Computed values

YRu2Ge2 [I4/mmm, #139] | DFT-r2SCAN | calculated density: 8.21 g/cm3 | energy relative to competing phases: -91 meV per atom | atomisation energy per atom: 5.60 eV/atom | N(EF): 0.44 per eV per atom
KCrF3 [I4/mcm] | r2SCAN+U | calculated density: 3.35 g/cm3 | energy relative to competing phases: 46 meV per atom